Relaxed structures from a DFT study of the reaction OH* → O* + H* (ligand's decomposition on a metal; following H2O → OH* + H) on bare Cu(111)

They can include metastable forms and reference structures, such as a clean host or a free molecule. Learned potentials proposed many of the starting structures, and made any amorphous part.

A slab (Cu64HO), relaxed in r2SCAN+rVV10 with the first 32 atoms held:
66
Lattice="10.07 0 0 -5.035 8.7209 0 0 0 22.5" pbc="T T F"
Cu 0 1.454 6
Cu 2.518 1.454 6
Cu 5.035 1.454 6
Cu 7.553 1.454 6
Cu -1.259 3.634 6
Cu 1.259 3.634 6
Cu 3.776 3.634 6
Cu 6.294 3.634 6
Cu -2.517 5.814 6
Cu 0 5.814 6
Cu 2.517 5.814 6
Cu 5.035 5.814 6
Cu -3.776 7.994 6
Cu -1.259 7.994 6
Cu 1.259 7.994 6
Cu 3.776 7.994 6
Cu 1.259 0.727 8.056
Cu 3.776 0.727 8.056
Cu 6.294 0.727 8.056
Cu 8.811 0.727 8.056
Cu 0 2.907 8.056
Cu 2.517 2.907 8.056
Cu 5.035 2.907 8.056
Cu 7.552 2.907 8.056
Cu -1.259 5.087 8.056
Cu 1.259 5.087 8.056
Cu 3.776 5.087 8.056
Cu 6.294 5.087 8.056
Cu -2.518 7.267 8.056
Cu 0 7.267 8.056
Cu 2.518 7.267 8.056
Cu 5.035 7.267 8.056
Cu 2.512 0.003 10.098
Cu 5.031 0.002 10.094
Cu 7.548 0.02 10.122
Cu 10.061 0.001 10.093
Cu 1.254 2.187 10.093
Cu 3.769 2.186 10.093
Cu 6.297 2.189 10.122
Cu 8.798 2.188 10.121
Cu -0.019 4.355 10.122
Cu 2.511 4.368 10.086
Cu 5.044 4.356 10.123
Cu 7.546 4.354 10.122
Cu -1.262 6.543 10.094
Cu 1.258 6.541 10.087
Cu 3.766 6.541 10.086
Cu 6.285 6.543 10.094
Cu 0.032 1.435 12.111
Cu 4.991 1.436 12.109
Cu 2.511 1.457 12.14
Cu 1.277 3.64 12.131
Cu 3.746 3.64 12.133
Cu 0.006 5.836 12.131
Cu 2.511 5.818 12.131
Cu 5.014 5.837 12.131
Cu -2.525 5.862 12.109
Cu -3.783 7.999 12.14
Cu -1.266 7.998 12.138
Cu 1.243 7.977 12.13
Cu 3.78 7.975 12.13
Cu 7.547 1.363 12.195
Cu -1.182 3.684 12.196
Cu 6.203 3.686 12.195
O 7.544 2.913 13.459
H 7.54 2.915 14.421

A slab (Cu64HO), relaxed in r2SCAN+rVV10 with the first 32 atoms held:
66
Lattice="10.07 0 0 -5.035 8.7209 0 0 0 22.5" pbc="T T F"
Cu 0 1.454 6
Cu 2.518 1.454 6
Cu 5.035 1.454 6
Cu 7.553 1.454 6
Cu -1.259 3.634 6
Cu 1.259 3.634 6
Cu 3.776 3.634 6
Cu 6.294 3.634 6
Cu -2.517 5.814 6
Cu 0 5.814 6
Cu 2.517 5.814 6
Cu 5.035 5.814 6
Cu -3.776 7.994 6
Cu -1.259 7.994 6
Cu 1.259 7.994 6
Cu 3.776 7.994 6
Cu 1.259 0.727 8.056
Cu 3.776 0.727 8.056
Cu 6.294 0.727 8.056
Cu 8.811 0.727 8.056
Cu 0 2.907 8.056
Cu 2.517 2.907 8.056
Cu 5.035 2.907 8.056
Cu 7.552 2.907 8.056
Cu -1.259 5.087 8.056
Cu 1.259 5.087 8.056
Cu 3.776 5.087 8.056
Cu 6.294 5.087 8.056
Cu -2.518 7.267 8.056
Cu 0 7.267 8.056
Cu 2.518 7.267 8.056
Cu 5.035 7.267 8.056
Cu 2.512 0.006 10.097
Cu 5.031 0.001 10.09
Cu 7.548 0.002 10.088
Cu 10.062 0.003 10.089
Cu -1.265 2.196 10.115
Cu 1.256 2.182 10.098
Cu 3.768 2.181 10.098
Cu 6.288 2.196 10.116
Cu -0.016 4.355 10.116
Cu 2.512 4.365 10.091
Cu 5.041 4.358 10.116
Cu 7.547 4.364 10.128
Cu -3.77 6.537 10.115
Cu -1.275 6.537 10.115
Cu 1.253 6.542 10.088
Cu 3.771 6.544 10.088
Cu 0.008 1.441 12.132
Cu 5.016 1.441 12.13
Cu 7.548 1.413 12.115
Cu 2.512 1.456 12.138
Cu 1.272 3.633 12.133
Cu 3.752 3.634 12.131
Cu 0.031 5.837 12.115
Cu 2.512 5.818 12.133
Cu 4.993 5.839 12.114
Cu -3.79 8.016 12.13
Cu -1.259 8.015 12.129
Cu 1.253 7.997 12.132
Cu 3.769 7.996 12.133
Cu -1.2 3.595 12.201
Cu 6.224 3.597 12.2
Cu -2.527 5.895 12.201
O 7.546 4.366 13.5
H -2.523 4.37 14.462

A slab (Cu64HO), relaxed in r2SCAN+rVV10 with the first 32 atoms held:
66
Lattice="10.07 0 0 -5.035 8.7209 0 0 0 22.5" pbc="T T F"
Cu 0 1.454 6
Cu 2.518 1.454 6
Cu 5.035 1.454 6
Cu 7.552 1.454 6
Cu -1.259 3.634 6
Cu 1.259 3.634 6
Cu 3.776 3.634 6
Cu 6.294 3.634 6
Cu -2.518 5.814 6
Cu 0 5.814 6
Cu 2.518 5.814 6
Cu 5.035 5.814 6
Cu -3.776 7.994 6
Cu -1.259 7.994 6
Cu 1.259 7.994 6
Cu 3.776 7.994 6
Cu 1.259 0.727 8.056
Cu 3.776 0.727 8.056
Cu 6.294 0.727 8.056
Cu 8.811 0.727 8.056
Cu 0 2.907 8.056
Cu 2.518 2.907 8.056
Cu 5.035 2.907 8.056
Cu 7.552 2.907 8.056
Cu -1.259 5.087 8.056
Cu 1.259 5.087 8.056
Cu 3.776 5.087 8.056
Cu 6.294 5.087 8.056
Cu -2.518 7.267 8.056
Cu 0 7.267 8.056
Cu 2.518 7.267 8.056
Cu 5.035 7.267 8.056
Cu 2.514 0.002 10.089
Cu 5.033 0.001 10.082
Cu 7.543 0 10.082
Cu 10.062 0.003 10.089
Cu 1.253 2.184 10.094
Cu 3.773 2.181 10.09
Cu 6.288 2.2 10.118
Cu 8.802 2.181 10.089
Cu -0.005 4.366 10.089
Cu 2.511 4.366 10.09
Cu 5.038 4.369 10.118
Cu 7.539 4.368 10.117
Cu -1.279 6.535 10.118
Cu 1.253 6.548 10.082
Cu 3.786 6.535 10.119
Cu 6.288 6.534 10.117
Cu 5.018 1.434 12.122
Cu 7.556 1.434 12.124
Cu -0.007 1.458 12.133
Cu 2.51 1.458 12.132
Cu -1.228 3.614 12.106
Cu 1.252 3.637 12.134
Cu 3.732 3.616 12.104
Cu 0.017 5.82 12.124
Cu 2.487 5.821 12.125
Cu -3.785 8.042 12.103
Cu -1.252 8.016 12.121
Cu 1.252 7.997 12.124
Cu 3.755 8.017 12.125
Cu 6.29 3.54 12.189
Cu -2.443 5.864 12.189
Cu 4.945 5.868 12.19
O 6.285 5.09 13.452
H 6.286 5.097 14.414

A slab (Cu64HO), relaxed in r2SCAN+rVV10 with the first 32 atoms held:
66
Lattice="10.07 0 0 -5.035 8.7209 0 0 0 22.5" pbc="T T F"
Cu 0 1.454 6
Cu 2.518 1.454 6
Cu 5.035 1.454 6
Cu 7.553 1.454 6
Cu -1.259 3.634 6
Cu 1.259 3.634 6
Cu 3.776 3.634 6
Cu 6.294 3.634 6
Cu -2.517 5.814 6
Cu 0 5.814 6
Cu 2.517 5.814 6
Cu 5.035 5.814 6
Cu -3.776 7.994 6
Cu -1.259 7.994 6
Cu 1.259 7.994 6
Cu 3.776 7.994 6
Cu 1.259 0.727 8.056
Cu 3.776 0.727 8.056
Cu 6.294 0.727 8.056
Cu 8.811 0.727 8.056
Cu 0 2.907 8.056
Cu 2.517 2.907 8.056
Cu 5.035 2.907 8.056
Cu 7.552 2.907 8.056
Cu -1.259 5.087 8.056
Cu 1.259 5.087 8.056
Cu 3.776 5.087 8.056
Cu 6.294 5.087 8.056
Cu -2.518 7.267 8.056
Cu 0 7.267 8.056
Cu 2.518 7.267 8.056
Cu 5.035 7.267 8.056
Cu 2.514 0.002 10.092
Cu 5.029 0.02 10.121
Cu 7.545 0.001 10.092
Cu 10.063 0.004 10.097
Cu 1.252 2.187 10.092
Cu 3.778 2.189 10.12
Cu 6.279 2.188 10.12
Cu 8.805 2.186 10.092
Cu -0.005 4.368 10.085
Cu 2.525 4.355 10.121
Cu 5.029 4.355 10.121
Cu 7.531 4.356 10.121
Cu -1.261 6.542 10.085
Cu 1.249 6.541 10.084
Cu 3.768 6.543 10.092
Cu 6.29 6.543 10.092
Cu 2.472 1.436 12.109
Cu 7.583 1.435 12.111
Cu -0.008 1.457 12.138
Cu -1.24 3.639 12.13
Cu 1.228 3.641 12.131
Cu -2.511 5.838 12.127
Cu -0.007 5.818 12.13
Cu 2.496 5.839 12.13
Cu 5.028 5.861 12.106
Cu -3.785 7.998 12.137
Cu -1.275 7.977 12.126
Cu 1.262 7.975 12.128
Cu 3.769 7.998 12.137
Cu 5.028 1.361 12.195
Cu 3.684 3.686 12.193
Cu 6.372 3.683 12.195
O 5.025 2.911 13.457
H 5.029 2.908 14.419

A slab (Cu64HO), relaxed in r2SCAN+rVV10 with the first 32 atoms held:
66
Lattice="10.07 0 0 -5.035 8.7209 0 0 0 22.5" pbc="T T F"
Cu 0 1.454 6
Cu 2.518 1.454 6
Cu 5.035 1.454 6
Cu 7.553 1.454 6
Cu -1.259 3.634 6
Cu 1.259 3.634 6
Cu 3.776 3.634 6
Cu 6.294 3.634 6
Cu -2.517 5.814 6
Cu 0 5.814 6
Cu 2.517 5.814 6
Cu 5.035 5.814 6
Cu -3.776 7.994 6
Cu -1.259 7.994 6
Cu 1.259 7.994 6
Cu 3.776 7.994 6
Cu 1.259 0.727 8.056
Cu 3.776 0.727 8.056
Cu 6.294 0.727 8.056
Cu 8.811 0.727 8.056
Cu 0 2.907 8.056
Cu 2.517 2.907 8.056
Cu 5.035 2.907 8.056
Cu 7.552 2.907 8.056
Cu -1.259 5.087 8.056
Cu 1.259 5.087 8.056
Cu 3.776 5.087 8.056
Cu 6.294 5.087 8.056
Cu -2.518 7.267 8.056
Cu 0 7.267 8.056
Cu 2.518 7.267 8.056
Cu 5.035 7.267 8.056
Cu 5.03 0.025 10.101
Cu 10.065 0.004 10.091
Cu 1.256 2.183 10.093
Cu 3.785 2.178 10.131
Cu 6.276 2.178 10.129
Cu 8.803 2.184 10.092
Cu -0.005 4.37 10.078
Cu 2.526 4.352 10.117
Cu 5.03 4.356 10.113
Cu 7.533 4.351 10.117
Cu 3.772 6.541 10.093
Cu 6.289 6.541 10.093
Cu -1.256 6.552 10.09
Cu 1.246 6.551 10.089
Cu -2.509 8.72 10.105
Cu 2.5 8.719 10.103
Cu 2.464 1.444 12.114
Cu 7.596 1.443 12.115
Cu -0.006 1.454 12.135
Cu -1.242 3.64 12.121
Cu 1.231 3.641 12.121
Cu -2.506 5.835 12.113
Cu -0.005 5.796 12.125
Cu 2.495 5.836 12.112
Cu 5.03 5.854 12.116
Cu -3.779 7.993 12.129
Cu 3.769 7.993 12.127
Cu 3.691 3.679 12.213
Cu 6.368 3.674 12.219
Cu -1.262 7.981 12.166
Cu 1.25 7.979 12.164
Cu 5.032 1.378 12.331
H 0.006 8.574 13.162
O 5.022 2.99 13.309

A slab (Cu64HO), relaxed in r2SCAN+rVV10 with the first 32 atoms held:
66
Lattice="10.07 0 0 -5.035 8.7209 0 0 0 22.5" pbc="T T F"
Cu 0 1.454 6
Cu 2.518 1.454 6
Cu 5.035 1.454 6
Cu 7.553 1.454 6
Cu -1.259 3.634 6
Cu 1.259 3.634 6
Cu 3.776 3.634 6
Cu 6.294 3.634 6
Cu -2.517 5.814 6
Cu 0 5.814 6
Cu 2.517 5.814 6
Cu 5.035 5.814 6
Cu -3.776 7.994 6
Cu -1.259 7.994 6
Cu 1.259 7.994 6
Cu 3.776 7.994 6
Cu 1.259 0.727 8.056
Cu 3.776 0.727 8.056
Cu 6.294 0.727 8.056
Cu 8.811 0.727 8.056
Cu 0 2.907 8.056
Cu 2.517 2.907 8.056
Cu 5.035 2.907 8.056
Cu 7.552 2.907 8.056
Cu -1.259 5.087 8.056
Cu 1.259 5.087 8.056
Cu 3.776 5.087 8.056
Cu 6.294 5.087 8.056
Cu -2.518 7.267 8.056
Cu 0 7.267 8.056
Cu 2.518 7.267 8.056
Cu 5.035 7.267 8.056
Cu 2.517 0.004 10.093
Cu 5.024 0.019 10.112
Cu 10.065 0.003 10.098
Cu 1.258 2.186 10.095
Cu 3.779 2.204 10.134
Cu 6.285 2.183 10.108
Cu 8.806 2.186 10.096
Cu 0.001 4.37 10.081
Cu 2.531 4.352 10.12
Cu 5.034 4.359 10.117
Cu 7.538 4.357 10.118
Cu -1.262 6.543 10.077
Cu 1.266 6.531 10.097
Cu 3.773 6.545 10.08
Cu 6.273 6.535 10.116
Cu 2.51 8.719 10.095
Cu 2.479 1.445 12.117
Cu 7.58 1.437 12.117
Cu -0.005 1.461 12.14
Cu -1.239 3.646 12.122
Cu 1.228 3.635 12.119
Cu -2.517 5.833 12.119
Cu -0.013 5.817 12.121
Cu -3.78 8.004 12.134
Cu -1.276 7.974 12.12
Cu 1.251 7.975 12.11
Cu 3.767 8.018 12.127
Cu 5.027 1.361 12.21
Cu 6.37 3.667 12.203
Cu 2.489 5.84 12.161
Cu 5.014 5.866 12.171
Cu 3.711 3.682 12.311
H 3.707 5.287 13.137
O 5.107 2.854 13.302

A slab (Cu64HO), relaxed in r2SCAN+rVV10 with the first 32 atoms held:
66
Lattice="10.07 0 0 -5.035 8.7209 0 0 0 22.5" pbc="T T F"
Cu 0 1.454 6
Cu 2.518 1.454 6
Cu 5.035 1.454 6
Cu 7.552 1.454 6
Cu -1.259 3.634 6
Cu 1.259 3.634 6
Cu 3.776 3.634 6
Cu 6.294 3.634 6
Cu -2.518 5.814 6
Cu 0 5.814 6
Cu 2.518 5.814 6
Cu 5.035 5.814 6
Cu -3.776 7.994 6
Cu -1.259 7.994 6
Cu 1.259 7.994 6
Cu 3.776 7.994 6
Cu 1.259 0.727 8.056
Cu 3.776 0.727 8.056
Cu 6.294 0.727 8.056
Cu 8.811 0.727 8.056
Cu 0 2.907 8.056
Cu 2.518 2.907 8.056
Cu 5.035 2.907 8.056
Cu 7.552 2.907 8.056
Cu -1.259 5.087 8.056
Cu 1.259 5.087 8.056
Cu 3.776 5.087 8.056
Cu 6.294 5.087 8.056
Cu -2.518 7.267 8.056
Cu 0 7.267 8.056
Cu 2.518 7.267 8.056
Cu 5.035 7.267 8.056
Cu 2.514 0.004 10.093
Cu 5.028 0.02 10.116
Cu 7.545 0.003 10.092
Cu 10.065 0.003 10.092
Cu 1.257 2.195 10.105
Cu 3.775 2.196 10.129
Cu 6.284 2.186 10.112
Cu 8.805 2.185 10.092
Cu 0.006 4.366 10.09
Cu 2.531 4.352 10.1
Cu 5.02 4.353 10.129
Cu 7.531 4.356 10.116
Cu -1.258 6.54 10.08
Cu 1.257 6.533 10.09
Cu 3.762 6.534 10.105
Cu 6.288 6.541 10.093
Cu 2.477 1.421 12.115
Cu 7.581 1.437 12.116
Cu -0.007 1.461 12.132
Cu -1.241 3.643 12.112
Cu -2.51 5.834 12.12
Cu -0.024 5.828 12.125
Cu 5.042 5.865 12.115
Cu -3.785 7.999 12.135
Cu -1.272 7.978 12.119
Cu 1.26 7.974 12.112
Cu 3.766 7.997 12.132
Cu 5.03 1.371 12.214
Cu 1.236 3.648 12.167
Cu 6.362 3.679 12.214
Cu 2.494 5.826 12.167
Cu 3.701 3.676 12.308
H 2.391 4.433 13.154
O 5.089 2.876 13.307
